DFT results

When alumina (01−12) (corundum type) with a chromium (110) overlayer is calculated with r²SCAN+rVV10 (remark: this method failed a lab check: a work of adhesion's change between two substrates), the W_sep is 1.85 J/m2, the min(W_sep, 2γ_metal) is 1.85 J/m2 and the Young's contact angle is 114 °. Measurements on Cr on Al2O3 find a work of adhesion of 2.02 J/m² (single crystal, (0001) face, liquid metal). When Fm-3m Co2FeAl(100) on Cmcm AgCuS(010) is calculated with r²SCAN+rVV10 (remark: this method failed a lab check: work of separation), the W_sep is 2.95 J/m2. When palmierite-type barium orthovanadate (01-12)/orthorhombic strontium zirconate (001) is calculated with r²SCAN+rVV10, the W_sep is 1.38 J/m2, the minimum interfacial distance is 1.76 Å and the interface dipole Δ is -0.87 eV. We ran r²SCAN+rVV10 on Ir(001) on Pd2Si(10−11) (Fe2P structure) and found that its W_sep is 3.84 J/m2, its min(W_sep, 2γ_metal) is 3.84 J/m2, its Young's contact angle is 85 ° and its interfacial distance is 1.56 Å. When hexagonal magnesium (10-10)/monoclinic arsenic telluride (100) is calculated with r²SCAN+rVV10 (remark: this method failed a lab check: work of separation), the W_sep is 1.21 J/m2. When β-Mn-type Mo₃Al₂C (100)/hexagonal ruthenium (0001) is calculated with r²SCAN+rVV10, the W_sep is 4.59 J/m2, the minimum interfacial distance is 2.06 Å and the contact potential difference Φ(Mo₃Al₂C) − Φ(Ru) is -0.81 eV. We ran r²SCAN+rVV10 on cubic manganese sulfide (100)/scheelite calcium tungstate (001) and found that its W_sep is 0.94 J/m2, its minimum interfacial distance is 2.16 Å and its interface dipole Δ is 0.40 eV. When B-terminated CuAl2-type ditantalum boride (001) with a tin (100) overlayer is calculated with r²SCAN+rVV10, the W_sep is 2.03 J/m2, the min(W_sep, 2γ_metal) is 1.19 J/m2, the Young's contact angle is 0 ° and the interfacial distance is 1.94 Å. We ran r²SCAN+rVV10 on Pm-3m BaZrO3(110) on C2/m AlWO4(20-1) and found that its W_sep is 0.83 J/m2, its minimum interfacial distance is 1.81 Å and its interface dipole Δ is -0.63 eV. We ran r²SCAN+rVV10 on I-43d Cu15Si4(110) on P63/mcm Hf5Al3N(10-10) and found that its W_sep is 3.48 J/m2, its minimum interfacial distance is 2.33 Å and its contact potential difference Φ(Cu₁₅Si₄) − Φ(Hf₅Al₃N) is -0.28 eV. We ran r²SCAN+rVV10 on Cmcm ZrSi2(001) on Pm-3m NbIr3(110) and found that its W_sep is 4.60 J/m2, its minimum interfacial distance is 2.29 Å and its contact potential difference Φ(ZrSi₂) − Φ(NbIr₃) is -0.08 eV. When P63/mmc CuAlO2(10-10) on I-42d AgInS2(110) is calculated with r²SCAN+rVV10, the W_sep is 0.54 J/m2, the minimum interfacial distance is 2.27 Å and the interface dipole Δ is -0.44 eV. We ran r²SCAN+rVV10 on tetragonal lead chlorofluoride (001)/tetragonal CdZnTe₂ (001) [zincblende (100)] and found that its W_sep is 0.20 J/m2, its minimum interfacial distance is 2.78 Å and its interface dipole Δ is -0.42 eV. When fluorite-type nickel disilicide (111)/hcp lutetium (10-11) is calculated with r²SCAN+rVV10, the W_sep is 3.44 J/m2, the minimum interfacial distance is 2.62 Å and the contact potential difference Φ(NiSi₂) − Φ(Lu) is 1.26 eV. When rhombohedral cesium oxide (10-14)/rhombohedral copper aluminum oxide (01-12) is calculated with r²SCAN+rVV10, the W_sep is 0.88 J/m2, the minimum interfacial distance is 1.76 Å and the interface dipole Δ is -2.87 eV. We ran r²SCAN+rVV10 on monoclinic Ba₃P₁₄ (010)/cubic strontium titanate (110) and found that its W_sep is 0.80 J/m2, its minimum interfacial distance is 2.51 Å and its interface dipole Δ is 0.60 eV. When Fm-3m Cs2PtCl6(110) on F-43m InAs(110) is calculated with r²SCAN+rVV10, the W_sep is 0.22 J/m2, the minimum interfacial distance is 2.67 Å and the interface dipole Δ is 0.59 eV. We ran r²SCAN+rVV10 on cubic indium arsenide (110)/tetragonal CdZnTe₂ (100) [zincblende (110)], lattice match 3 and found that its W_sep is 0.47 J/m2, its minimum distance across the interface is 2.43 Å and its interface dipole Δ is -0.07 eV. We ran r²SCAN+rVV10 on fluorite-type ceria (111) with a lanthanum (001) overlayer (remark: this method failed its lab check) and found that its W_sep is 2.36 J/m2, its min(W_sep, 2γ_metal) is 1.68 J/m2 and its Young's contact angle is 0 °. When bcc radium (111)/orthorhombic silver thiophosphate (010) is calculated with r²SCAN+rVV10 (remark: this method failed a lab check: work of separation), the W_sep is 1.98 J/m2. We ran r²SCAN+rVV10 on tetragonal pentatantalum trisilicide (110)/rhombohedral aluminum fluoride (01-12) (remark: this method failed a lab check: work of separation) and found that its W_sep is 0.76 J/m2. We ran r²SCAN+rVV10 on hexagonal cadmium sulfide (10-10)/rhombohedral chromium germanium telluride (0001) and found that its W_sep is 0.35 J/m2, its minimum interfacial distance is 3.23 Å and its interface dipole Δ is 0.78 eV. We ran r²SCAN+rVV10 on hexagonal lanthanum (0001)/cubic germanium telluride (111) (remark: this method failed a lab check: work of separation) and found that its W_sep is 2.21 J/m2. We ran r²SCAN+rVV10 on wolframite-type magnesium tungstate (−111) with a platinum (001) overlayer (remark: this method failed a lab check: a work of adhesion's change between two substrates) and found that its W_sep is 0.91 J/m2, its min(W_sep, 2γ_metal) is 0.91 J/m2 and its Young's contact angle is 130 °. We ran r²SCAN+rVV10 on I-43d Sc4C3(110) on P4mm BaTiO3(110) and found that its W_sep is 2.16 J/m2, its minimum interfacial distance is 2.08 Å and its interface dipole Δ is 0.03 eV. When trigonal germanium dioxide (10-10)/hafnium oxide (011) (Pbca) is calculated with r²SCAN+rVV10, the W_sep is 2.66 J/m2, the minimum interfacial distance is 1.75 Å and the interface dipole Δ is 2.84 eV. When orthorhombic indium monosulfide (010)/trigonal BaMg₂As₂ (0001) is calculated with r²SCAN+rVV10, the W_sep is 0.96 J/m2, the minimum interfacial distance is 2.45 Å and the interface dipole Δ is 1.91 eV. We ran r²SCAN+rVV10 on tetragonal lead titanate (100)/cubic cesium lead bromide (110) and found that its W_sep is 0.40 J/m2, its minimum interfacial distance is 2.65 Å and its interface dipole Δ is -0.45 eV. When cubic cadmium telluride (110)/rhombohedral KPrO₂ (0001) is calculated with r²SCAN+rVV10, the W_sep is 0.32 J/m2, the minimum interfacial distance is 3.25 Å and the interface dipole Δ is 2.22 eV. We ran r²SCAN+rVV10 on P63/mmc WS2(0001) on R-3m KDyS2(0001) and found that its W_sep is 0.27 J/m2, its minimum interfacial distance is 3.14 Å and its interface dipole Δ is 2.24 eV. We ran r²SCAN+rVV10 on orthorhombic Te₂SO₇ (110)/orthorhombic tin sesquisulfide (001) and found that its W_sep is 0.26 J/m2, its minimum interfacial distance is 2.42 Å and its interface dipole Δ is 0.10 eV. When Pm-3m LaPb3(111) on Fd-3m Ge(111) is calculated with r²SCAN+rVV10 (remark: this method failed a lab check: work of separation), the W_sep is 1.73 J/m2.